First-principles data

Within r2SCAN meta-GGA, NbVO5 [Cc] (ε_[010] = +3%, uniaxial) is found to have a longest O–X distance (X = first-shell neighbor) of 2.169 angstrom and an average strain perpendicular to the loading direction of -0.761 %. MgZnGa2Al2O8 [Imm2] was studied in PBE0, where its onset energy of strong light absorption (abs. coeff. 10/μm) equals 6.861 eV, its power reflection coefficient at 589 nm equals 6.980 %, its optical constant n at 589 nm equals 1.718, its imaginary refractive index (589 nm) equals 0.000, its optical constant n at 193 nm equals 1.995 and its imaginary refractive index (193 nm) equals 0.090. YCoGa5 [P4/mmm] (on the lattice of UCoGa5) was studied in r2SCAN meta-GGA, where its nearest-neighbor distance averaged over all atoms equals 2.588 angstrom and its mean Y-site bond distance (CN = 14) equals 3.004 angstrom. Within DFT (PBEsol), TiPdSi [Pnma] is found to have an enthalpy of formation of -0.93 eV per atom. Within r2SCAN meta-GGA, In5BNAs5 [Cm] is found to have an enthalpy of formation of -0.11 eV per atom. Within HSE06 hybrid DFT, RbGeO [I4/mmm] (external pressure of 2 GPa) is found to have a N(E) within ~0.2 eV of EF of 0.132 states/eV per atom. TiVO4 [Pmn21] was studied in HISS, where its magnetic moment per atom equals 0.17 μB/atom. CaSbO3 [R-3] (+1.5% [11-20]/[0001] shear strain) was studied in HSE06 hybrid DFT, where its calculated band-gap energy equals 2.57 eV.